{"formula": "NaKH2S2", "sg": "No. 6", "xc": "r²SCAN", "cell volume per atom [Å³/atom]": 20}
{"formula": "Cu2SnS3", "sg": "Cc", "case": "(010) surface, 11.4 Å film", "xc": "PBE+D3(BJ)", "remark": "doubtful: it includes the strain energy of another functional's geometry", "E_surf [J/m²]": 0.7}